Formula  Symmetry  System  measured  Method  Remark  Result
Co₃Ni  Cmmm, No. 65  -  -  r²SCAN with spin–orbit coupling  -  magnetocrystalline anisotropy coefficient 0.21 MJ/m³; MCA energy 0.014 meV per magnetic atom; anisotropy field 0.30 T; κ (magnetic hardness) 0.30; BH_max limit 337 kJ/m³
Pt₃Cu₄Au  I4/mmm, No. 139  197Au Mössbauer spectroscopy  -  DFT-r2SCAN  -  electric quadrupole splitting at the gold nucleus 1.52 mm/s; Vzz(Au) 14.3 ×10²¹ V/m²; quadrupole asymmetry parameter for gold 0.00
Sr₃Rh₈B₆  Fmmm, No. 69  conduction-band electrons  -  r²SCAN with spin–orbit coupling  The undoped crystal's own electrons and holes change the coefficient by 10 μV/K or more up to 10²¹ per cm³ at 300 K, up to 10²¹ at 600 K and up to 10²¹ at 900 K, and the second set's often at heavier doping and lower temperature too. Those values, of which some even have their sign reversed, hang on the overlap, and on giving electrons and holes the same relaxation time. r2SCAN can close a real gap  absolute Seebeck coefficient S(T = 600 K) at doping level N = 1e+18 cm⁻³ 3 uV/K; absolute Seebeck coefficient S(T = 600 K) at doping level N = 1e+19 cm⁻³ 3 uV/K
TiN (001) coating on N-terminated MoN (112̄0)  -  -  -  r²SCAN+rVV10  -  contact angle 86 °
WMo₂Se₆  P3m1, No. 156  -  -  r²SCAN with spin–orbit coupling  -  spin splitting of the valence band 500 meV
Nb5Ir4Au  P4/mmm  197Au Mössbauer spectrum  -  DFT-r2SCAN  -  electric quadrupole splitting at the gold nucleus -2.12 mm/s; Vzz(Au) -20.0 ×10²¹ V/m²; quadrupole asymmetry parameter for gold 0.00
Cu2HgSnTeS3  Cm  -  -  GW (G0W0 from HSE06)  -  calculated minimum direct band gap 0.67 eV
C₂₀H₁₂F₄N₂  P2₁/c, No. 14  -  -  r²SCAN+rVV10 shifted to the HSE06 gap  -  ideal solar cell efficiency for a 0.5 μm thick absorber with direct absorption only 2.3 %
Sc2Te3  P21/m  -  -  r²SCAN with spin–orbit coupling  The undoped crystal's own electrons and holes change the coefficient by 10 μV/K or more up to 10¹⁸ per cm³ at 300 K, up to 10¹⁹ at 600 K and up to 10²⁰ at 900 K, and the second set's often at heavier doping and lower temperature too. Those values hang on the gap, and on giving electrons and holes the same relaxation time. r2SCAN usually makes a gap too narrow. HSE06 gives these bands a gap of 0.56 eV  Seebeck coefficient α (undoped, direction of maximum σ, T = 600 K) -1 uV/K; intrinsic Seebeck coefficient along the second most conductive axis at 300 K -3 uV/K; intrinsic Seebeck coefficient along the second most conductive axis at 600 K 7 uV/K
NaAgIrF₆  P3̄1c, No. 163  -  -  DFT-r2SCAN  -  Vzz(Ir) -41.2 ×10²¹ V/m²; quadrupole asymmetry parameter for iridium 0.04; Ir quadrupolar coupling magnitude 813 MHz; highest-frequency Ir NQR line 406 MHz
tetragonal WSi₂ (101) on top of monoclinic BiS₂ (101̄)  -  -  -  r²SCAN+rVV10 with HSE06 band edges  this method failed a lab check: a barrier's change between two metals on one substrate  ΦBn 0.54 eV
Sr2PtAg3  Cm  -  -  DFT-r2SCAN  -  Vzz(Pt) 13.5 ×10²¹ V/m²; quadrupole asymmetry parameter for platinum 0.63
Li₂MnSnS₄  Pc, No. 7  -  -  DFT-r2SCAN  -  Sn a-axis RMS displacement at 298 K 0.105 Å; root mean square displacement (RMSD) of Sn along the crystallographic b axis at 298 K 0.105 Å; root mean square atomic displacement (Sn, ∥ c, 298 K) 0.108 Å; S a-axis RMS displacement at 298 K 0.117 Å; root mean square displacement (RMSD) of S along the crystallographic b axis at 298 K 0.119 Å; root mean square atomic displacement (S, ∥ c, 298 K) 0.118 Å
SrAuGa  P6̄m2, No. 187  -  -  DFT-r2SCAN  -  visible transmittance T_vis at a film thickness of 10 nm 49 %
HfGeTe  P4/nmm, No. 129  -  -  HSE06 with spin–orbit coupling  -  intrinsic S at T = 300 K (DOS scattering model) 6 uV/K; intrinsic S at T = 600 K (DOS scattering model) 11 uV/K
rhombohedral bismuth selenide  -  -  band gap = 0.27 eV (tetradymite, 298 K)  HSE06, corrected for spin-orbit coupling  -  calculated minimum direct band gap 0.60 eV